At the r²SCAN+rVV10 level, gallium(II) selenide (space group P6_3/mmc) shows a layer height h from lowest to highest nucleus of 4.75 angstrom, a monolayer strain on release from the crystal of 0.0 %, a centre-to-centre layer separation in the crystal of 8.06 angstrom and a shortest interlayer contact of 3.96 angstrom.
At the DD-RSH-CAM level, the point defect Zr(Bi) in rhombohedral bismuth(III) telluride (remark: further charges may be stable) shows an E(1+/0) - E_VBM of 0.72 eV and an E_CBM - E(1+/0) of 0.00 eV.
At the r²SCAN with HSE06 band edges level, the point defect Y(Ru) in H6 Na1 Ru1 Y1 (space group F-43m) (under the most favorable growth conditions for the defect) (remark: further charges may be stable) shows a ΔE_f(q = +1) with the Fermi energy at the VBM of 2.93 eV and a ΔE_f(q = 0) with the Fermi energy at the VBM of 6.16 eV.
According to r2SCAN, a neutral Zr vacancy in Heusler Cu2ZrAl (space group Fm-3m) (Zr-rich) has a ΔE_f of 0.8 eV.
At the r²SCAN+rVV10 with HSE06 band edges level, N on Te's site in Cu2ZnGeTe4 (space group I-4) (in the growth that favours it most) shows a defect formation energy E^f for a mid-gap Fermi level of 2.64 eV.
According to r²SCAN with HSE06 band edges, the point defect V(O) in barium orthoarsenate (space group R-3m) (lattice site 18h, frac. coords 0.16 0.84 0.57, in the growth limit where the defect forms most readily) (remark: further charges may be stable) has a ΔE_f(q = +2) with the Fermi energy at the VBM of -4.57 eV, a ΔE_f(q = +1) with the Fermi energy at the VBM of -1.75 eV and a ΔE_f(q = 0) with the Fermi energy at the VBM of 0.29 eV.
According to r²SCAN with HSE06 band edges, the point defect Li(Zn) in zinc aluminate spinel (remark: further charges may be stable) has a photoluminescence linewidth at 300 K for recombination of a conduction-band electron with the defect in charge state 0 of 0.80 eV.
According to r²SCAN+rVV10, Ba3 Rh1 (space group Cmcm) has an atomic volume of 42 Å3/atom.
According to r2SCAN, a self-trapped hole (STH) in Sr2B5O9(OH)·H2O (space group P1) has a trapping energy E_trap of 1.16 eV, a trap level above the valence band edge of 2.70 eV and a strain energy of the distorted lattice of 1.54 eV.
According to r2SCAN, a random alloy of GaN0.933P0.067 (space group P63mc) has a mixing energy of 62.8 meV/atom, a mixing enthalpy interaction parameter of 2.018 eV per shared site, a calculated density of 5.94 g/cc and a relative excess volume V^E/V_Vegard of 0.0 %.
According to r²SCAN with HSE06 band edges, the point defect Li(Zn) in ordered Cd0.2Zn0.8O (space group I-4m2) (4e (0, 0, 0.2), under optimal growth conditions for forming this defect) (remark: further charges may be stable) has a defect formation energy E^f for a mid-gap Fermi level of 1.10 eV.
According to r²SCAN+rVV10, the (100) surface of pyrite-type MnTe2 (space group Pa-3) (ending in Te over Mn) has a mean of the two principal surface stresses (tension positive) of 0.8 N/m.
At the HSE06 level, Cu2 Ga2 Se1 Te3(001) surface (space group C2) (outermost layer Te, subsurface Ga, from the bulk band edges) shows a VBM depth below vacuum of 5.3 eV.
According to r2SCAN, a statistically disordered mixed crystal of AgGaxIn1−xO2 (x = 0.733) (space group R-3m) has an atomic volume of 13 Å3/atom.
At the r²SCAN+rVV10 level, Br2 I4 Pt1 Tl2 (space group C2/m) shows an atomic volume of 34 Å3/atom.
At the r²SCAN with HSE06 band edges level, the point defect V(O) in cadmium orthoarsenate (space group P2_1/c) (4e (0.12, 0.56, 0.11), under optimal growth conditions for forming this defect) (remark: further charges may be stable) shows a defect formation energy E^f for a mid-gap Fermi level of -0.33 eV.
At the r²SCAN+rVV10 with HSE06 band edges level, the point defect Sn(Zn) in Ba1 S4 Sn1 Zn1 (space group Fdd2) (site multiplicity 16, Wyckoff letter b, coordinates 0.11, 0.12, 0.75) (remark: further charges may be stable) shows an E(2+/1+) - E_VBM of 1.49 eV, an E_CBM - E(2+/1+) of 1.93 eV, an E(1+/0) - E_VBM of 1.58 eV and an E_CBM - E(1+/0) of 1.83 eV.
According to r2SCAN, the (100) surface of MgZrPt2 (space group Fm-3m) (ending in half a plane of Pt over MgZr) has a work function φ of 4.4 eV.
According to r²SCAN+rVV10, Ag3InBr8 (space group C2/m) has a magnetization M of 0.0 Bohr magnetons per atom.
According to r²SCAN with HSE06 band edges, C on N's site in Zn2AlO2N (space group Cmc21) (remark: further charges may be stable) has an E(1+/0) - E_VBM of 1.15 eV, an E_CBM - E(1+/0) of 2.17 eV, an E(0/1−) - E_VBM of 2.19 eV and an E_CBM - E(0/1−) of 1.12 eV.
According to r2SCAN, the (100) surface of BaRh2In5 (space group Immm) (ending in BaRh2In5 over BaRh2In5) has a mean of the two principal surface stresses (tension positive) of 0.9 N/m.
According to r²SCAN with HSE06 band edges, the point defect V(Zr) in pyrochlore-type lanthanum zirconium oxide (under the most favorable growth conditions for the defect) has a ΔE_f(q = +2) with the Fermi energy at the VBM of 3.33 eV, a ΔE_f(q = +1) with the Fermi energy at the VBM of 4.51 eV, a ΔE_f(q = 0) with the Fermi energy at the VBM of 6.39 eV, a ΔE_f(q = -1) with the Fermi energy at the VBM of 8.10 eV and a ΔE_f(q = -4) with the Fermi energy at the VBM of 14.04 eV.
At the r2SCAN level, a statistically disordered mixed crystal of ZnSnxSi1−xP2 (x = 0.875) (space group I-42d) shows an average nearest-neighbor distance d(Sn–P) of 2.52 angstrom and an average nearest-neighbor distance d(Si–P) of 2.29 angstrom.
At the HSE06 level, the (V(O)–N(O)) defect complex in indium gallium zinc oxide (space group P2/m) (ordered alloy) (remark: N_O–v_O(+6) may not be converged) shows a metastable E(6+/5+) - E_VBM of 0.88 eV and a metastable E_CBM - E(6+/5+) of 2.10 eV.